At the PBEsol level, K3TaNb2O9 (space group P4mm) (+3% shear strain between [110] and [001]) (remark: doubtful: the cells may differ in a second way, such as a distortion that only some of them made, so their differences needn't come from the stated change) shows a calculated bandgap energy of 1.9 eV. According to PBEsol, Ga4N3P (space group P-6m2) has a calculated bandgap energy of 0.0 eV. According to PBE, CoNi4Pd5 (space group P-6m2, no. 187) has a calculated bandgap energy of 0.0 eV. At the TPSS level, Ir2NiCuAl4 (space group Cmmm, no. 65) (+2.4% [010] uniaxial strain) shows a calculated bandgap energy of 0.0 eV. According to HSE06@PBE, ordered W0.75Mo0.25SSe (space group Pm, no. 6) (+1.5% [010] uniaxial strain) has a calculated bandgap energy of 1.2 eV. At the PBEsol level, KLaTi2O6 (space group Amm2, no. 38) shows a calculated bandgap energy of 2.1 eV. According to LDA, Ba2HfPbO6 (space group P4/mmm, no. 123) ((001) biaxial strain, ε = +1.5%) has a calculated bandgap energy of 0.5 eV. At the PBE level, MnFePt (space group Fmm2, no. 42) (-3% [001] uniaxial strain) shows a calculated bandgap energy of 0.0 eV.